Computed values

Q: What does DFT-LDA give for epsilon-indium monoselenide ((0001) in-plane biaxial strain of +1.5%)?
A: The volume per atom is 28.7 Å³ per atom.

Task: estimate the DFT-LDA result for tetragonal GaAlSeO6 (P-42_1m) (remark: doubtful: it includes the strain energy of another functional's geometry).
Answer: E_f -1.98 eV per atom

In experiments on unstrained AlP (F-43m), the zone-centre TO phonon is 54.6 meV (300 K).
Task: estimate the DFT (PBEsol) result for zinc-blende aluminum phosphide ([110] axis strained by -4.5%, remaining dimensions unchanged) (remark: without LO-TO splitting).
Answer: highest-frequency Γ mode without LO–TO splitting 464 cm^-1

Task: estimate the revPBE+D3(BJ) result for In3GaS4 (P3m1).
Answer: electron band mass 0.17 m₀